When Ru substituting for Al at the (112)[1-10] symmetric tilt grain boundary in θ-CuAl2 (1.21 solute atoms per nm²) is calculated with GGA-PBEsol (remark: not checked against measurements; may include another fault beside the boundary; a lower structure may exist; a lower, rearranged form isn't counted), the segregation energy relative to the equivalent site in bulk CuAl2 (negative if bound), most stable site is -1.12 eV. When the recoil ejection of HfF from the surface of a-HfO2 carrying 6.7 OH nm⁻², 5.0 nm⁻² of which were then replaced by F (outward-normal kick to HfF (3× Hf-O, 2× Hf-F surface bonds, Hf at −1.91 Å relative to the highest atom), 1.19 nm² cell area, 0 K, one trajectory, 17.33 eV recoil) is calculated with r2SCAN molecular dynamics (remark: a learned potential made the glass), the rise in potential energy 170.8 fs into the simulation is 12.26 eV and the rise in potential energy 218.8 fs into the simulation is 12.48 eV.